First-principles data

Crystal, Space group, Method, Result
BiCoSe2, R-3m, r2SCAN, ε2^inter(0.5 eV) 4.8; ε2^inter(0.75 eV) 12; ε2^inter(1 eV) 18; ε2^inter(1.25 eV) 21; ε2^inter(1.5 eV) 25; ε2^inter(2 eV) 18
ZrGaAl, P-6m2, r2SCAN, ε2^inter(3 eV) 17; ε2^inter(5 eV) 14
ScZr3Zn4, P4/mmm, r2SCAN, ε2^inter(3 eV) 17; ε2^inter(5 eV) 6.1
Mg3RhIr2Sn3, P-62m, r2SCAN, ε2^inter(3 eV) 9.3; ε2^inter(5 eV) 8.5